YAl [Cmcm], randomly placed Y vacancies, 6.2 per 100 lattice sites, or 12% of the Y sites by DFT-PBEsol (remark: even the perfect host changes shape in PBEsol, so it may not keep this structure; the lattice partly rebuilt itself on relaxing; a cell changed shape, which a film might not allow) => typical Y–Y NN distance 3.42 Å, typical interatomic distance from yttrium to the closest aluminum atom 2.99 Å, typical Al–Al NN distance 2.68 Å
Al3Y [P63/mmc], antisite disorder, long-range order parameter 0.00, where 1 is ordered and 0 random by DFT-PBEsol (remark: the lattice partly rebuilt itself on relaxing; a cell changed shape, which a film might not allow) => typical Y–Y NN distance 3.49 Å, typical interatomic distance from yttrium to the closest aluminum atom 2.96 Å, typical Al–Al NN distance 2.65 Å